ε-FeSi (P213), at 4 GPa | PET-OMAD-S (machine-learned potential) | lowest optical phonon at the zone centre (negative if imaginary) 202.9 cm⁻¹
LiInO2 (P4/mmm) | vdW-DF2 | lowest optical phonon at the zone centre (negative if imaginary) -422.6 cm⁻¹
Pb2NI (R-3m) | DFT-LDA | lowest optical phonon at the zone centre (negative if imaginary) 32.06 cm⁻¹
tantalum nitride (P63/mmc), lattice fixed to that of MoN | PET-OMAD-S (machine-learned potential) | lowest optical phonon at the zone centre (negative if imaginary) 106.6 cm⁻¹
wurtzite AlP (P63mc), +2% biaxial strain in the (0001) plane, other dimensions held | MACE-MPA-0 (machine-learned potential) | lowest optical phonon at the zone centre (negative if imaginary) 113.1 cm⁻¹
AgIn (C2/m), -2.4% biaxial strain in the (001) plane | DFT (r2SCAN) | lowest optical phonon at the zone centre (negative if imaginary) 57.03 cm⁻¹
trigonal tellurium (P3121) | r2SCAN+D4 | lowest optical phonon at the zone centre (negative if imaginary) 86.88 cm⁻¹
Al2GaBN4 (P-6m2) | PBE+D3(BJ) | lowest optical phonon at the zone centre (negative if imaginary) -160.2 cm⁻¹ | mean electronic relative permittivity 5.392 | long-wavelength refractive index (mean over directions) 2.322
calcium manganese nickel oxide (Ca2MnNiO6) (P4/mmm) | PET-OMat-S (machine-learned potential) | lowest optical phonon at the zone centre (negative if imaginary) -47.63 cm⁻¹
ordered CoZr0.5Ti0.5O3 (R3) | rigid-ion Morse (force field) | lowest optical phonon at the zone centre (negative if imaginary) 141.8 cm⁻¹
SnCsBrI2 perovskite (P4/mmm) | PET-MAD-S 1.6 (machine-learned potential) | lowest optical phonon at the zone centre (negative if imaginary) 10.89 cm⁻¹
YScN2 (P4/mmm), +3.6% shear strain between [001] and [110] | MACE-MPA-0 (machine-learned potential) | lowest optical phonon at the zone centre (negative if imaginary) -94.94 cm⁻¹
PtGeAs (F-43m) | MACE-MPA-0 (machine-learned potential) | lowest optical phonon at the zone centre (negative if imaginary) 133.9 cm⁻¹
Sn3SeTe2 (P-3m1), -0.75% biaxial strain in the (0001) plane | DFT (PBEsol) | lowest optical phonon at the zone centre (negative if imaginary) 34.32 cm⁻¹
Al2SeS, sheet, -1% biaxial strain in its plane | DFT (r2SCAN) | lowest optical phonon at the zone centre (negative if imaginary) 76.85 cm⁻¹
aluminum antimonide (Cmcm), under uniaxial strain of +3% in the [010] direction, other dimensions fixed | DFT (PBE) | lowest optical phonon at the zone centre (negative if imaginary) 66.18 cm⁻¹
Ba3ZrSn2O9 (P-3m1) | DFT (r2SCAN) | lowest optical phonon at the zone centre (negative if imaginary) 99.24 cm⁻¹
CSi3 (Pmn21) | GFN1-xTB (tight binding) | lowest optical phonon at the zone centre (negative if imaginary) 122.5 cm⁻¹
ordered Mg0.5Zn0.5O (P-4m2) | DFT (PBE) | lowest optical phonon at the zone centre (negative if imaginary) 181.4 cm⁻¹ | mean electronic relative permittivity 3.770
gallium aluminum oxide (GaAlO3) (R3c), -2% strain applied along the [0001] axis | DFT (PBE) | lowest optical phonon at the zone centre (negative if imaginary) 184.0 cm⁻¹
lead tantalum oxide (Pb4Ta2O9) (P-3m1) | MACE-MPA-0 (machine-learned potential) | lowest optical phonon at the zone centre (negative if imaginary) -144.9 cm⁻¹
SrMg2Al (P4/mmm), on the lattice of SrMg2Tl | DFT (PBEsol) | lowest optical phonon at the zone centre (negative if imaginary) 107.5 cm⁻¹
ordered Sn0.1Si0.4Ge0.5 (I-4) | PET-OMat-S (machine-learned potential) | lowest optical phonon at the zone centre (negative if imaginary) 92.63 cm⁻¹
BaGaGeH (P3m1), +1.5% biaxial strain in the (11-20) plane | DFT (PBE) | lowest optical phonon at the zone centre (negative if imaginary) 89.86 cm⁻¹
Al3P2As (I-4m2) | DFT (PBE) | lowest optical phonon at the zone centre (negative if imaginary) 108.8 cm⁻¹
CdHgZnS3 (P3m1) | Stillinger-Weber (force field) | lowest optical phonon at the zone centre (negative if imaginary) 56.36 cm⁻¹
wurtzite MgO (P63mc), on the lattice of ZnO | SevenNet-l3i5 (machine-learned potential) | lowest optical phonon at the zone centre (negative if imaginary) 170.1 cm⁻¹
intermetallic ThCoSn4 (Cmcm) | PET-OMat-S (machine-learned potential) (remark: doubtful: it relaxed to a cell whose proportions differ from the given one's by over 8%) | lowest optical phonon at the zone centre (negative if imaginary) 37.60 cm⁻¹
ordered Ta0.25Nb0.75As0.5Sb0.5 (Cm) | PET-OMat-S (machine-learned potential) | lowest optical phonon at the zone centre (negative if imaginary) 89.77 cm⁻¹
wurtzite AlN (P63mc) | DFT (PBE) | lowest optical phonon at the zone centre (negative if imaginary) 237.4 cm⁻¹ | mean electronic relative permittivity 4.543 | long-wavelength refractive index (mean over directions) 2.131 | birefringence (extraordinary less ordinary index) 0.051 [experiment: electronic permittivity 4.6, refractive index 2.15 (wurtzite, 300 K, infrared)]
nickel indium tin antimonide (Ni2In2SnSb) (P-4m2) | MACE-MPA-0 (machine-learned potential) | lowest optical phonon at the zone centre (negative if imaginary) 63.79 cm⁻¹
HfNiSi2 (P4/mmm) | WC | lowest optical phonon at the zone centre (negative if imaginary) -73.26 cm⁻¹